DFT results

Q: What does DFT-r2SCAN give for intermetallic MnAl12 (Im-3) (pressurized to 20 GPa)?
A: The calculated band gap is 0.00 eV.

Task: estimate the DD-RSH-CAM result for LiSnNO (Pmmn).
Answer: calculated band gap 2.75 eV

Task: estimate the rMS-RPBEl result for intermetallic Mg4Pd3Cd (R-3m).
Answer: calculated band gap 0.00 eV

Task: estimate the DFT-PBEsol result for CdHg3S2Te2 (R3m) (+2% uniaxial strain parallel to [1-100]).
Answer: calculated band gap 0.00 eV

Q: What does DFT (LDA) give for C5H10N10O2 (P-1)?
A: The calculated band gap is 3.24 eV.

Task: estimate the HSE06+D3 result for CaSrP2Te3Se3 (P1).
Answer: calculated band gap 2.59 eV

Task: estimate the DD-RSH-CAM result for SrGaTaO5 (C2/c) (+1.5% uniaxial strain along [010]).
Answer: calculated band gap 6.47 eV

Task: estimate the PBEsol0 result for lanthanum copper tin selenide (La3CuSnSe7) (P6_3) (+2% biaxial strain parallel to (0001), zero out-of-plane strain).
Answer: calculated band gap 3.00 eV

Task: estimate the r²SCAN+D3(BJ) result for TiPt2S5Se (P3m1) (+2% biaxial strain parallel to (0001), zero out-of-plane strain).
Answer: calculated band gap 0.36 eV

Task: estimate the DFT (LDA) result for LaY2RhPd2Ge3 (Amm2).
Answer: calculated band gap 0.00 eV

Task: estimate the r²SCAN+D3(BJ) result for C12H14N4O6Zn (P-1) (at 2 GPa).
Answer: calculated band gap 2.61 eV

Task: estimate the DFT-PBEsol result for AlBP2 (R3m).
Answer: calculated band gap 0.36 eV